Within RPBE//rev-vdW-DF2, the reaction Ru(EtCp)(dmpd)* → Ru(EtCp)* + dmpd* on Ru(0001) precovered with 7.5 CO per nm² (1.59 nm² cell, dmpd: 2,4-dimethylpentadienyl) (remark: the barrier may be too high, as the path starts above the reactants' lowest state; any barrier to entering the layer is left out; DFT didn't follow the whole path) is found to have an Ea,app (from the gas-phase reactant) of 4.07 eV.